DFT results

According to r²SCAN+rVV10, a free-standing (111)-cut slab of Pbca TiO2 (brookite) containing 6 layers of metal atoms (indexing cell: 9.2 × 5.4 × 5.1 Å, adsorbates: none) (remark: not checked against measurements; these methods wrongly put other TiO2 phases below rutile) has an energy relative to the bulk rutile (P42/mnm) phase of 218.0 meV per cation and an energy of the crystal that it was cut from relative to the bulk rutile (P42/mnm) phase of -15.8 meV per cation.